Calculated properties

We ran HISS on ordered Hg0.8Mg0.2S (R-3m) (remark: doubtful) and found that its density of states within about 0.2 eV of the Fermi level is 0.152 states/eV per atom.
We ran optB86b-vdW on Ge6SiC (R3m) (+0.5% uniaxial strain along [0001]) and found that its density of states within about 0.2 eV of the Fermi level is 0.073 states/eV per atom.
We ran GGA-PBEsol on Cr5Pt (Cmmm) (remark: doubtful) and found that its density of states within about 0.2 eV of the Fermi level is 0.713 states/eV per atom, its spin polarisation near the Fermi level is 30.70 %, its shear modulus (Hill average) is 102.0 GPa, its Young's modulus (Hill average) is 262.4 GPa, its largest spin moment on one atom is 1.907 μB and its Poisson's ratio (Hill average) is 0.285.
When Ge2MoSb2Zr (P4mm) is calculated with HISS, the density of states within about 0.2 eV of the Fermi level is 0.195 states/eV per atom.
We ran HSE on N2NbV (Imm2) (+2.4% strain along the [001] axis, no transverse cell relaxation) and found that its density of states within about 0.2 eV of the Fermi level is 0.040 states/eV per atom.
We ran WC on CaTi2Ir2 (I4/mmm) (at 7.5 GPa) and found that its density of states within about 0.2 eV of the Fermi level is 0.796 states/eV per atom.
We ran HSE on AsFe5Si (P4/mmm) and found that its density of states within about 0.2 eV of the Fermi level is 0.315 states/eV per atom, its spin polarisation near the Fermi level is -16.08 % and its largest spin moment on one atom is 2.759 μB.
When SrCaPt3Zn (R3m) (at 20 GPa) is calculated with GGA-PBEsol, the density of states within about 0.2 eV of the Fermi level is 0.248 states/eV per atom.
When AlCuNi2 (P4/mmm) is calculated with r2SCAN+rVV10, the density of states within about 0.2 eV of the Fermi level is 0.257 states/eV per atom and the mean Fermi velocity is 4.550 10⁵ m/s.
We ran r2SCAN+rVV10 on Ge2MnSe4 (R-3m) (1 GPa) (remark: doubtful: two programs disagree under rVV10) and found that its density of states within about 0.2 eV of the Fermi level is 0.380 states/eV per atom and its spin polarisation near the Fermi level is 48.48 %.
When Ba2CuF2O2 (I4/mmm) (under +1.8% shear between [110] and [001]) is calculated with r2SCAN+D3(BJ), the density of states within about 0.2 eV of the Fermi level is 0.105 states/eV per atom, the energy relative to the unstrained cell is 0.415 meV/atom and the shear stress is 0.468 GPa.
We ran TPSS on IrMgRuTi (F-43m) and found that its density of states within about 0.2 eV of the Fermi level is 0.691 states/eV per atom and its mean Fermi velocity is 4.453 10⁵ m/s.
When ordered Mo0.5W0.5Ge2 (Cmmm) (3 GPa) is calculated with DFT-LDA, the density of states within about 0.2 eV of the Fermi level is 0.262 states/eV per atom.
When A15 V3Si (Pm-3n) is calculated with HISS, the density of states within about 0.2 eV of the Fermi level is 0.857 states/eV per atom.
When AsZr2 (I4/mmm) (keeping the Ti2As lattice) is calculated with r²SCAN, the density of states within about 0.2 eV of the Fermi level is 0.442 states/eV per atom.
When BiCaLi (I4/mmm) is calculated with r2SCAN+SOC, the density of states within about 0.2 eV of the Fermi level is 0.191 states/eV per atom.
We ran rev-vdW-DF2+U on La2Pd3 (Immm) and found that its density of states within about 0.2 eV of the Fermi level is 0.722 states/eV per atom.
When YCu4Zn2 (I4/mmm) (+2.25% biaxial strain in the (001) plane, other dimensions held) is calculated with HSE, the density of states within about 0.2 eV of the Fermi level is 0.403 states/eV per atom, the energy relative to the unstrained cell is 10.56 meV/atom and the mean in-plane stress, positive in tension is 4.599 GPa.
When LaScSbTe (R3m) is calculated with HSE, the density of states within about 0.2 eV of the Fermi level is 0.380 states/eV per atom and the mean Fermi velocity is 6.583 10⁵ m/s.
We ran GGA-PBEsol on BiPSc2 (P63/mmc) (0.5 GPa) and found that its density of states within about 0.2 eV of the Fermi level is 0.658 states/eV per atom.
When In4Pt3 (R-3m) is calculated with HSE, the density of states within about 0.2 eV of the Fermi level is 0.314 states/eV per atom.
When AlCuNiPt (Pmmm) is calculated with SCAN, the density of states within about 0.2 eV of the Fermi level is 0.276 states/eV per atom.
We ran SOGGA on CrGaMn2 (Fm-3m) (under biaxial strain of +1.2% in the (001) plane) (remark: doubtful) and found that its density of states within about 0.2 eV of the Fermi level is 0.814 states/eV per atom, its mean Fermi velocity is 2.093 10⁵ m/s, its spin polarisation near the Fermi level is -78.43 %, its largest spin moment on one atom is 0.987 μB, its energy relative to the unstrained cell is 2.926 meV/atom and its mean in-plane stress, positive in tension is 3.465 GPa.
When Al2MoNi (Fm-3m) (under biaxial strain of +1% in the (001) plane) is calculated with DFT-LDA, the density of states within about 0.2 eV of the Fermi level is 0.867 states/eV per atom, the mean Fermi velocity is 3.843 10⁵ m/s and the mean in-plane stress, positive in tension is 2.110 GPa.